Computed values

compound; space group; case; method; remark; result
K4(O2)3 (potassium sesquioxide); C2, No. 5; -; DFT (r2SCAN); the magnetic order is undecided; "maximum local magnetic moment 0.24 Bohr magnetons; magnetization 0.00 T; modulus of the electron spin polarization P(EF) 0.00 %; energy by which FM order is favored over the best competing order -1 meV per magnetic atom"
Ca5Mg4N6; P21/c; -; DFT (r2SCAN); -; compression modulus 82 GPa
La2Zr3N4; R-3m, No. 166; -; DFT (r2SCAN); -; average volume per atom 16 Å³/atom
SnIrBr5; P21; (100) surface; DFT (r2SCAN); -; E_surf 0.0 J/m^2
ThPd2Ge2; I4/mmm, No. 139; -; DFT (r2SCAN); -; average volume per atom 19 Å³/atom
CuMn2GaO6; C2/c; -; r²SCAN+U; -; average volume per atom 11 Å³/atom
Ca2Be19N14; P1, No. 1; -; r²SCANh; -; "ρ_calc 2.89 g cm⁻³; energy above the lowest-energy combination of other phases 82 meV atom⁻¹"
BiAl(BO3)2; R-3, No. 148; -; r²SCANh; -; average volume per atom 10 Å³/atom